DFT results

compound & space group & theory & result \\
\hline
K$_2$PdO$_2$ & Immm & PBEsol, with HSE06's band energies & electron transport lifetime τ$_{tr}$ 2 fs; magnitude of the thermoelectric power α for electron doping of 10¹⁸ cm⁻³ within that model 710 μV/K; electron density-of-states effective mass (HSE06) 10.54 m0; electron weighted mobility μ$_w$ (mobility × DOS mass^(3/2)) 54 cm²/Vs \\
BeSiSb$_2$ & I$\bar{4}$2d & PBEsol, with HSE06's band energies & electron transport lifetime τ$_{tr}$ 140 fs; electron mobility along the highest-mobility axis (full matrix elements) 740 cm²/Vs; magnitude of the thermoelectric power α for electron doping of 10¹⁸ cm⁻³ within that model 350 μV/K; electron density-of-states effective mass (HSE06) 0.55 m0; acoustic-phonon contribution to the hole resistivity, to the nearest 5% 30 %; hole momentum relaxation time 260 fs \\